Simulation summary

indium(III) phosphide (InP), Nb-for-In substitution, minimum-energy configuration at every charge state / HSE06 / one third of the trace of the isotropic elastic dipole tensor, Tr(P)/3, in the +2 charge state with the Fermi energy at the valence-band edge (positive if the defect expands the lattice) 0.2 eV
gallium(III) phosphide (GaP), Ga antisite on the P site, minimum-energy configuration at every charge state / r2SCAN (remark: not checked against measurements) / one third of the trace of the isotropic elastic dipole tensor, Tr(P)/3, in the -2 charge state with the Fermi energy at the valence-band edge (positive if the defect expands the lattice) 4.6 eV
gallium(III) arsenide (GaAs), Ar in an interstitial position, ground-state configuration along the migration path / HSE06 (remark: the same calculation in r2SCAN missed its lab check) / principal value of the isotropic elastic dipole tensor, P, for q = 0 (positive = expansive) 12.5 eV